DFT results

Calculations on the reaction BuSH → SBu* + H* (by S-H scission; BuSH = butanethiol) on wurtzite CoO(0001) with 5.7 bridging OH per nm² (a model of cobalt's native oxide) (1.40 nm² cell) with r2SCAN+rVV10 (remark: an unconfirmed saddle) yield a Bader charge of the reacting Co atom at the transition state of 1.25 e, a Bader charge of the reacting O atom at the transition state of -1.22 e, a Bader charge of the reacting S atom at the transition state of -0.06 e and a Bader charge of the reacting H atom at the transition state of 0.03 e.
Calculations on the reaction Ru(EtCp)2 → C14H17Ru* + H* (by C-H scission; Ru(EtCp)2 = bis(ethylcyclopentadienyl)ruthenium) at a full inhibitor layer of 3-hexyne (bound by hexyne → C6H9* + ½ H2; 3.4 per nm²), less one molecule per cell, on bare Co(0001) (1.47 nm² cell) with r2SCAN+rVV10 yield a Bader charge of the reacting Co atom at the transition state of 0.10 e, a Bader charge of the reacting C atom at the transition state of -0.28 e and a Bader charge of the reacting H atom at the transition state of -0.08 e.